gallium antimonide in F-43m, in tension along [211], other stresses relaxed | DFT (r2SCAN) (remark: this method missed its lab check) | ideal tensile strength (first peak of the true stress) 9.99 GPa | ratio of the ideal strength to the Young's modulus 0.113
zinc oxide in P63mc, wurtzite structure, under a constant hydrostatic pressure of 8 GPa, in tension along [0001], other stresses relaxed, stress and strain counted from the hydrostatic state | DFT (r2SCAN) (remark: not checked against measurements) | ideal tensile strength (first peak of the true stress) 42.1 GPa | engineering tensile strain at the peak stress 22.5 %
ZrO2 in P42/nmc, tetragonal structure, in tension along [110], other stresses relaxed | RPBE (remark: the same calculation in r2SCAN missed its lab check; in r2SCAN an instability sets in before the peak) | ideal tensile strength (first peak of the true stress) 74.3 GPa
copper in Fm-3m, ordered alloy with hafnium at a site fraction x = 1/16 on the copper sublattice, neutral Cu15Hf cell of symmetry Im-3m, in tension along [110], other stresses relaxed | DFT (r2SCAN) (remark: not checked against measurements; earlier instabilities weren't tested) | ideal tensile strength (first peak of the true stress) 3.79 GPa | engineering tensile strain at the peak stress 5.5 % | change in the ideal tensile strength from the pure host's -30.2 %
gallium oxide in R-3c, corundum-type structure, in tension along [10-10], other stresses relaxed | HSE06 on r²SCAN geometries (remark: the same calculation in r2SCAN missed its lab check) | ideal tensile strength (estimated at r2SCAN's peak strain) 16.1 GPa
GaN in F-43m, in tension along [100], other stresses relaxed | DFT (r2SCAN) (remark: this method missed its lab check; in r2SCAN an instability sets in before the peak) | ideal tensile strength (first peak of the true stress) 76.0 GPa | ratio of the ideal strength to the Young's modulus 0.427
zinc sulfide in F-43m, in tension along [100], other stresses relaxed | HSE06 on r²SCAN geometries (remark: the same calculation in r2SCAN missed its lab check; in r2SCAN an instability sets in before the peak) | ideal tensile strength (estimated at r2SCAN's peak strain) 32.4 GPa
Ni3Sn4 in C2/m, Ni3Sn4-type structure, axes b < c < a, β = 105°, in tension along [001], other stresses relaxed | DFT (PBEsol) (remark: the same calculation in r2SCAN missed its lab check) | ideal tensile strength (first peak of the true stress) 7.37 GPa